{"compound": "gas-phase dissociative electron attachment e⁻ + Ru(EtCp) → Ru + EtCp⁻", "method": "ωB97M-V//ωB97X-D3(BJ)", "remark": "not checked against measurements; an atom's spin-orbit lowering may be too small", "thermochemical threshold energy at 0 K [eV]": 1.61}
{"compound": "the gas-phase dissociative ionization e⁻ + InMeF(dmp) → InMeF⁺ + dmp + 2 e⁻", "system": "dmp: 3-dimethylaminopropyl", "method": "PBE0-D3(BJ)//ωB97X-D3(BJ)", "remark": "not checked against measurements", "thermochemical threshold energy at 0 K [eV]": 10.35}
{"compound": "the gas-phase dissociative electron attachment e⁻ + i-C3F7CN → (CF3)2CCN + F⁻", "system": "parent molecule: heptafluoroisobutyronitrile", "method": "ωB97M-V//ωB97X-D3(BJ)", "remark": "not checked against measurements", "thermochemical threshold energy at 0 K [eV]": 0.83}
{"compound": "the gas-phase ion-pair formation e⁻ + TaCl4(OCH2CF3) → TaCl3(OCH2CF3)⁺ + Cl⁻ + e⁻", "method": "PBE0-D3(BJ)//ωB97X-D3(BJ)", "remark": "not checked against measurements", "thermochemical threshold energy at 0 K [eV]": 7.01}
{"compound": "dissociative electron attachment to gas-phase Si₂H₃ yielding H⁻ and SiH₂Si", "system": "parent molecule: disilenyl radical", "method": "ωB97M-V//ωB97X-D3(BJ)", "remark": "not checked against measurements", "thermochemical threshold energy at 0 K [eV]": 2.01}
{"compound": "gas-phase negative ion formation via e⁻ + RhO(OH) → Rh(OH)⁻ + O", "method": "PBE0-D3(BJ)//ωB97X-D3(BJ)", "remark": "not checked against measurements; a ground state's spin is unsure", "thermochemical threshold energy at 0 K [eV]": 3.09}
{"compound": "the gas-phase dissociative electron attachment e⁻ + IrCp(thf) → IrCp⁻ + THF", "system": "thf: tetrahydrofuran", "method": "B2GP-PLYP-D3(BJ)//ωB97X-D3(BJ)", "remark": "not checked against measurements; a ground state's spin is unsure", "thermochemical threshold energy at 0 K [eV]": 0.18}
{"compound": "the gas-phase dissociative ionization e⁻ + CH2CHO → CH2=C=O + H⁺ + 2 e⁻", "system": "parent molecule: vinoxy radical", "method": "B2GP-PLYP-D3(BJ)//ωB97X-D3(BJ)", "remark": "not checked against measurements", "thermochemical threshold energy at 0 K [eV]": 14.99}
{"compound": "gas-phase dissociative ionization e⁻ + Co(CO)(NO)(SMe2) → Co(NO)(SMe2) + CO⁺ + 2 e⁻", "method": "r2SCAN-D4//ωB97X-D3(BJ)", "remark": "not checked against measurements", "thermochemical threshold energy at 0 K [eV]": 16.01}
{"compound": "gas-phase dissociative electron attachment e⁻ + HMe-amd → CH3NCCH3 + NHMe⁻", "system": "parent molecule: N,N'-dimethylacetamidine", "method": "CCSD(T)//ωB97X-D3(BJ)", "remark": "not checked against measurements", "thermochemical threshold energy at 0 K [eV]": 3.44}
{"compound": "e + WCl₂Br → Cl + WClBr+ + 2e (dissociative ionization, gas phase)", "method": "PBE0-D3(BJ)//ωB97X-D3(BJ)", "remark": "not checked against measurements", "thermochemical threshold energy at 0 K [eV]": 12.36}
{"compound": "the gas-phase dissociative electron attachment e⁻ + SiH3(NsBu2) → SiH2(NsBu2) + H⁻", "method": "B2GP-PLYP-D3(BJ)//ωB97X-D3(BJ)", "remark": "not checked against measurements", "thermochemical threshold energy at 0 K [eV]": 3.17}
{"compound": "gas-phase ion-pair formation e⁻ + nBu → 1-C4H8⁺ + H⁻ + e⁻", "system": "parent molecule: butyl radical", "method": "r2SCAN-D4//ωB97X-D3(BJ)", "remark": "not checked against measurements", "thermochemical threshold energy at 0 K [eV]": 10.05}
{"compound": "gas-phase ion-pair formation e⁻ + Fe(CO)3(NMe3) → Fe(CO)2(NMe3)⁻ + CO⁺ + e⁻", "method": "r2SCAN-D4//ωB97X-D3(BJ)", "remark": "not checked against measurements; a ground state's spin is unsure", "thermochemical threshold energy at 0 K [eV]": 15.34}
{"compound": "gas-phase dissociative electron attachment e⁻ + AlMeI2 → AlI2 + CH3⁻", "method": "ωB97M-V//ωB97X-D3(BJ)", "remark": "not checked against measurements", "thermochemical threshold energy at 0 K [eV]": 3.44}
{"compound": "gas-phase dissociative electron attachment e⁻ + CoMe(CO)4 → Co(CO)4 + CH3⁻", "method": "r2SCAN-D4//ωB97X-D3(BJ)", "remark": "not checked against measurements; the double hybrid and the other functionals disagree", "thermochemical threshold energy at 0 K [eV]": 1.79}
{"compound": "dissociative ionization of gaseous SiCl₂ into SiCl + Cl⁺ + 2 e⁻ by electron impact", "method": "B2GP-PLYP-D3(BJ)//ωB97X-D3(BJ)", "remark": "not checked against measurements", "thermochemical threshold energy at 0 K [eV]": 17.27}
{"compound": "the gas-phase ion-pair formation e⁻ + ZnEt → Zn⁺ + C2H5⁻ + e⁻", "method": "ωB97M-V//ωB97X-D3(BJ)", "remark": "not checked against measurements", "thermochemical threshold energy at 0 K [eV]": 10.09}
{"compound": "the gas-phase dissociative ionization e⁻ + Si(iBu)F2 → Si(iBu)F⁺ + F + 2 e⁻", "method": "CCSD(T)//ωB97X-D3(BJ)", "remark": "not checked against measurements", "thermochemical threshold energy at 0 K [eV]": 13.46}
{"compound": "the gas-phase dissociative electron attachment e⁻ + GeI → Ge + I⁻", "method": "PBE0-D3(BJ)//ωB97X-D3(BJ)", "remark": "not checked against measurements; an atom's spin-orbit lowering may be too small", "thermochemical threshold energy at 0 K [eV]": 0.01}
{"compound": "dissociative ionization of gaseous SiH₂ClI into SiH₂Cl + I⁺ + 2 e⁻ by electron impact", "method": "r2SCAN-D4//ωB97X-D3(BJ)", "remark": "not checked against measurements", "thermochemical threshold energy at 0 K [eV]": 13.45}
{"compound": "e + AsF₂ → F + AsF+ + 2e (dissociative ionization, gas phase)", "method": "CCSD(T)//ωB97X-D3(BJ)", "remark": "not checked against measurements", "thermochemical threshold energy at 0 K [eV]": 13.87}
{"compound": "the gas-phase dissociative ionization e⁻ + Hf(CH2Ph)Cl3 → HfCl3⁺ + CH2Ph + 2 e⁻", "method": "ωB97M-V//ωB97X-D3(BJ)", "remark": "not checked against measurements", "thermochemical threshold energy at 0 K [eV]": 10.83}
{"compound": "gas-phase dissociative ionization e⁻ + In(tBu)3 → In(tBu)2⁺ + tBu + 2 e⁻", "method": "r2SCAN-D4//ωB97X-D3(BJ)", "remark": "not checked against measurements", "thermochemical threshold energy at 0 K [eV]": 7.22}
{"compound": "the gas-phase dissociative ionization e⁻ + SnMe3(CF3) → SnMe3 + CF3⁺ + 2 e⁻", "method": "r2SCAN-D4//ωB97X-D3(BJ)", "remark": "not checked against measurements", "thermochemical threshold energy at 0 K [eV]": 11.91}
{"compound": "gas-phase dissociative electron attachment e⁻ + SiH2(OEt)2 → SiH2(OEt) + OEt⁻", "method": "B2GP-PLYP-D3(BJ)//ωB97X-D3(BJ)", "remark": "not checked against measurements", "thermochemical threshold energy at 0 K [eV]": 3.40}
{"compound": "gas-phase dissociative electron attachment e⁻ + TaF4(NHMe) → TaF3(NHMe) + F⁻", "method": "PBE0-D3(BJ)//ωB97X-D3(BJ)", "remark": "not checked against measurements", "thermochemical threshold energy at 0 K [eV]": 2.94}
{"compound": "e + PdOBr → O + PdBr+ + 2e (dissociative ionization, gas phase)", "method": "PBE0-D3(BJ)//ωB97X-D3(BJ)", "remark": "not checked against measurements", "thermochemical threshold energy at 0 K [eV]": 11.71}
{"compound": "gas-phase GeH₃⁺ formation via e⁻ + GeH(GeH₃) → GeH + GeH₃⁺ + 2e⁻", "method": "r2SCAN-D4//ωB97X-D3(BJ)", "remark": "not checked against measurements", "thermochemical threshold energy at 0 K [eV]": 10.43}
{"compound": "gas-phase ion-pair formation e⁻ + Ga(C5Me5)Me2 → GaMe2⁺ + C5Me5⁻ + e⁻", "method": "B2GP-PLYP-D3(BJ)//ωB97X-D3(BJ)", "remark": "not checked against measurements", "thermochemical threshold energy at 0 K [eV]": 7.43}
{"compound": "C₂H₄⁺ + Ru + 2e⁻ fragmentation channel of gas-phase Ru(C₂H₄) under electron ionization", "method": "r2SCAN-D4//ωB97X-D3(BJ)", "remark": "not checked against measurements; an atom's spin-orbit lowering may be too small", "thermochemical threshold energy at 0 K [eV]": 11.89}
{"compound": "the gas-phase dissociative ionization e⁻ + Zr(NH2)3(NMe2) → Zr(NH2)3 + NMe2⁺ + 2 e⁻", "method": "B2GP-PLYP-D3(BJ)//ωB97X-D3(BJ)", "remark": "not checked against measurements; a ground state's spin is unsure; the ion is taken intact, though it has a lower isomer", "thermochemical threshold energy at 0 K [eV]": 12.64}